First-principles data

| crystal | case | functional | remark | result |
|---|---|---|---|---|
| otherwise H-covered Si(001)-2×1 | band of the Ge-B stretch of BH2 bonded to Ge and Si (mixed with the bend of SiH bonded to B and two Si; skeletal bend at SiH bonded to B and two Si; the lower in wavenumber of 2 such; one mode per cell) at the reacting site after the step BH3(g) → BH2* + H* (at the two atoms of one dimer (bare Si and bare Ge)), 2.4 nm² cell | rev-vdW-DF2 | other bonds also changed, which the equation doesn't show; the product may have lower forms | average length of the stretching bonds 2.004 angstrom |
| amorphous-phase In2O3 | O atom (bonded to 4 In at 2.07 to 2.23 Å), melt-quench model no. 6, without defects | LAK on r2SCAN geometries | such values missed their lab check; a learned potential made the glass | C_Q(¹⁷O) -3.08 MHz |